optB88-vdW run on Ca2PdPtO6 in P312 (remark: doubtful: it includes the strain energy of another functional's geometry) finished: mixing energy relative to CaPdO3 and CaPtO3 in the P6322 structure = -2.607 meV atom⁻¹